DFT results

Crystal & Space group & Method & Remark & Highest-frequency Γ mode without LO–TO splitting [cm⁻¹] \\
\hline
ordered Si$_{0.5}$Ge$_{0.25}$Sn$_{0.25}$ & P3m1 & PET-MAD-S 1.6 (machine-learned potential) & without LO-TO splitting & 456 \\